Simulation summary

Crystal & Space group & Case & Theory & Remark & Result \\
\hline
orthorhombic iridium monosilicide & Pnma & unsupported 1.66-nm-thick nanosheet with (101) faces, made, atomic layers: 24, termination: Ir on Si (both surfaces), as-cut outer layer spacing: 0.21 Å & r²SCAN & magnetic here, unlike the bulk, perhaps spuriously; functionals differ widely on its moments & density of states at the Fermi level 0.370 states/(eV atom) \\
Mo & Im-3m & randomly placed As atoms on Mo sites, 3.0 per 100 lattice sites & r2SCAN on PBEsol geometries & - & density of states at the Fermi level 0.53 states/(eV atom) \\
Ru & P63/mmc & randomly placed Ag atoms on Ru sites, 12.0 per 100 lattice sites & PBEsol & - & density of states at the Fermi level 0.88 states/(eV atom) \\
NiSi & Pnma & free-standing 1.28 nm thick (100) film, 20 atomic layers, both faces Si-terminated and cut 0.87 Å above the next Ni layer, with 5.4 O atoms/nm² adsorbed in an ordered layer on the top face & RPBE on rescaled r2SCAN geometries & - & density of states at the Fermi level (per atom of the conductor) 0.339 states/(eV atom) \\
cubic Al$_2$La & Fd$\bar{3}$m & random substitution of lanthanum by aluminum, 5.9 defects per 100 lattice sites, i.e. 18% of the La sublattice & PBEsol & - & density of states at the Fermi level 0.64 states/(eV atom) \\
cubic copper & Fm$\bar{3}$m & random substitution of copper by fluorine, N$_{defects}$/N$_{sites}$ = 2.9/100 & r2SCAN on PBEsol geometries & many defects may have changed form on relaxing & density of states at the Fermi level 0.28 states/(eV atom) \\
IrAl & Pm-3m & randomly placed Ti atoms on Al sites, 6.1 per 100 lattice sites, or 12% of the Al sites & LDA on PBEsol geometries & a cell changed shape, which a film might not allow & density of states at the Fermi level 0.29 states/(eV atom) \\
trigonal Cu$_2$Al$_3$ & P$\bar{3}$m1 & site-exchange disorder, long-range atomic order 0.00, ordered limit 1, random limit 0 & PBEsol & the lattice partly rebuilt itself on relaxing; a cell changed shape, which a film might not allow; not fully relaxed & density of states at the Fermi level 0.31 states/(eV atom); energy above the perfect crystal 0.119 eV/atom \\
CoAl & Pm-3m & randomly placed Co atoms on Al sites, 2.8 per 100 lattice sites, or 6% of the Al sites, begun with parallel moments & LDA on PBEsol geometries & - & density of states at the Fermi level 0.58 states/(eV atom) \\
orthorhombic hafnium disilicide & Cmcm & unsupported 1.18-nm-thick nanosheet with (110) faces, made, 20 atomic planes thick, silicon outermost on each side, initially 0.38 Å from the silicon plane beneath & PBEsol + non-self-consistent spin-orbit coupling on rescaled r2SCAN geometries & - & density of states at the Fermi level 0.299 states/(eV atom) \\
orthorhombic titanium disilicide & Fddd & random substitution of silicon by fluorine, 11.9 defects per 100 lattice sites, i.e. 18% of the Si sublattice & r2SCAN on PBEsol geometries & the lattice partly rebuilt itself on relaxing & density of states at the Fermi level 0.44 states/(eV atom) \\
cubic platinum & Fm$\bar{3}$m & unsupported 0.68-nm-thick nanosheet with (111) faces, made, 3 layers of atoms, upper face decorated with ordered fluorine adatoms at an areal density of 7.5 nm⁻² & PBEsol + non-self-consistent spin-orbit coupling & - & density of states at the Fermi level (per atom of the conductor) 1.53 states/(eV atom) \\